At the r²SCAN+rVV10 level, the reaction Si(OH)(OtBu)3 → Si(OH)(OtBu)2* + OtBu* (Si(OH)(OtBu)3 = tris(tert-butoxy)(hydroxy)silane) at a full inhibitor layer of aniline (bound by aniline → C6H6N* + ½ H2; 2.7 per nm²), less one molecule per cell, on bare W(110) slab (1.48 nm² supercell) shows a Bader charge of the reacting W atom at the transition state of 0.52 e, a Bader charge of the reacting Si atom at the transition state of 2.13 e and a Bader charge of the reacting O atom at the transition state of -1.18 e.